[PBEsol ΔSCF on r2SCAN geometries] monoclinic InGaZnO4 (IGZO) (P2/m, #10), Al–Zn complex (Al(Ga)–Zn(Ga)), Ga and Zn ordered in rows, charge -1, atom: Al with 5 O at 1.78 to 1.95 Å, part of the defect (remark: such values missed their lab check, which had only other elements): Al 2p binding energy minus that of aluminum substituting for gallium in charge state 0 = -0.55 eV